When Se8 Sn2 Ta1 V1 (P-1, No. 2) is calculated with HSE06+D3(BJ), the volume is 22.9 Å³/atom.
We ran hybrid DFT (HSE06) on the neutral Li vacancy in Cs1 I2 Li1 (P4/nmm, No. 129) (64-atom host supercell) and found that its calculated widest gap near the Fermi level is 4.489 eV and its calculated gap between filled and empty levels is 0.000 eV.
When a (010)-oriented surface of ZnTe (zinc telluride) (Pmmn, No. 59) (19.8 Å slab) is calculated with HSEsol, the calculated smallest direct gap is 2.159 eV. In the lab, bulk ZnTe (cubic, F-43m) shows a band gap of 2.28 eV (300 K, direct).
When the (110) surface of Ti4TaRu5 (P4/mmm) (8.7 Å film) is calculated with DFT (r2SCAN), the mean distance to the nearest neighbour is 2.584 Å, the distance between the film's outermost nuclei is 6.752 Å and the shortest distance between two atoms is 2.480 Å.
When the Nb2 Pt3 (001) surface (Immm, No. 71) (7.1 Å slab) is calculated with DFT-PBEsol, the surface energy is 2.79 J/m2.
When the Cu1 Li5 O4 (100) surface (C2/m, No. 12) (8.9 Å slab) is calculated with SevenNet-0 (machine-learned potential), the surface energy is 1.29 J/m2.
We ran hybrid DFT (HSE06) on a neutral C interstitial in Sc2BiTe (R3m) (28-atom cell, from the pure elements) (remark: doubtful: it includes the strain energy of another functional's geometry) and found that its defect formation energy is 1.44 eV.
When Au5 In1 (P2/m, No. 10) is calculated with DFT (r2SCAN), the energy of formation is -0.09 eV/atom.